Calculated properties

## monoclinic BaMgSi [P2_1/m, no. 11]
hybrid DFT (HSE06) results
calculated band gap: 0.26 eV

## rhombohedral Ba2BiO6Pa [R-3, no. 148]
hybrid DFT (HSE06) results
calculated band gap: 4.04 eV

## orthorhombic Ag3Ba2EuMg3 [Amm2, no. 38]
DFT (PBE) results
calculated band gap: 0.00 eV

## cubic perovskite RbMgF3 [Pm-3m]
an optimally tuned hybrid with spin-orbit coupling results
calculated band gap: 12.95 eV

## MgGaSbTe [Pmm2]
hybrid DFT (HSE06) results
calculated band gap: 1.21 eV

## tetragonal Al2S4Sr [I-4, no. 82]
hybrid DFT (HSE06) results
calculated band gap: 5.04 eV

## tetragonal CsF4Ti [P4/mbm, no. 127]
DFT (r2SCAN) results
calculated band gap: 1.10 eV

## orthorhombic BaF2 [Cmcm, no. 63]
DFT (PBE) results
calculated band gap: 6.04 eV
expt.: BaF2 (Fm-3m): band gap = 10.6 eV

## antifluorite Na2S [Fm-3m, no. 225]
hybrid DFT (HSE06) results
calculated band gap: 3.53 eV

## orthorhombic B2CaLa2N4 [Immm, no. 71]
hybrid DFT (HSE06) results
calculated band gap: 0.00 eV

## tetragonal LaSn2Zn [I4/mmm, no. 139]
DFT (r2SCAN) results
calculated band gap: 0.00 eV

## Sr2GeReO6 [Fm-3m]
DFT (r2SCAN) results
calculated band gap: 0.89 eV